B2GP-PLYP-D3(BJ)//ωB97X-D3(BJ) gives gaseous Mn(O2CH) (name: (formato)manganese) (remark: the quintet is spin-contaminated, so the true gap may differ much) a septet → quintet electronic energy change ΔEel of 0.60 eV.

ωB97M-V//ωB97X-D3(BJ) gives gaseous Cu(PF3) (name: (trifluorophosphine)copper) (remark: not checked against measurements) an IP_vert of 6.48 eV, an adiabatic ionisation energy of 6.35 eV, an electron affinity at the fixed neutral geometry of 0.44 eV, an adiabatic electron affinity (AEA) of 1.29 eV and a negative-ion vertical detachment energy of 1.61 eV.